An H atom (of a hydroxyl; nearest O at 0.973 and 2.35 Å; its O has Ga at 1.94 Å (which has 5 O), Ga at 2.03 Å (6 O), Zn at 2.10 Å (4 O)) at interstitial H (charge +1; as a hydroxyl; nearest metals Ga at 2.5 Å, Zn at 2.6 Å, Zn at 2.7 Å, Ga at 2.8 Å and Zn at 3.0 Å) in Ga-Zn-O in the amorphous phase (Ga:Zn at. ratio 1:2) was studied in DFT-r2SCAN (remark: such values missed their lab check, which had only other elements; a learned potential made the glass; includes a lasting rearrangement of the glass), where its electric quadrupole coupling constant C_Q of the ²H nucleus equals 0.274 MHz and its EFG asymmetry parameter η equals 0.05.